Ca₇Si₂Sb₂ (No. 166) was studied in diffusion Monte Carlo on cohesion (with LDA's fixed nodes, against r²SCAN), where its change in cohesive energy on going from DFT to diffusion QMC equals -0.22 eV/atom.

Within diffusion Monte Carlo on cohesion (with LDA's fixed nodes, against r²SCAN+rVV10), IOF (P212121) is found to have a change in cohesive energy on going from DFT to diffusion QMC of -0.25 eV/atom.

KMgSb (potassium magnesium antimonide) (No. 129) was studied in diffusion Monte Carlo on cohesion (with LDA's fixed nodes, against r²SCAN), where its change in cohesive energy on going from DFT to diffusion QMC equals -0.05 eV/atom.

monoclinic As2Se3 (P21/c) was studied in diffusion Monte Carlo on cohesion (with LDA's fixed nodes, against r²SCAN), where its change in cohesive energy on going from DFT to diffusion QMC equals 0.01 eV/atom.

Within diffusion Monte Carlo on cohesion (with LDA's fixed nodes, against r²SCAN), Na₂MgI₄ (sodium magnesium iodide) (No. 62) is found to have a change in cohesive energy on going from DFT to diffusion QMC of 0.09 eV/atom.

beta-SbO₂ (No. 15) was studied in diffusion Monte Carlo on cohesion (with LDA's fixed nodes, against r²SCAN+rVV10), where its change in cohesive energy on going from DFT to diffusion QMC equals -0.09 eV/atom.

ICl₃ (No. 2) was studied in diffusion Monte Carlo on cohesion (with LDA's fixed nodes, against r²SCAN+rVV10), where its change in cohesive energy on going from DFT to diffusion QMC equals -0.20 eV/atom.

YHSe (No. 187) was studied in diffusion Monte Carlo on cohesion (with LDA's fixed nodes, against r²SCAN+rVV10), where its change in cohesive energy on going from DFT to diffusion QMC equals -0.03 eV/atom and its reduction in cohesive energy by diffusion Monte Carlo equals 0.03 eV/atom.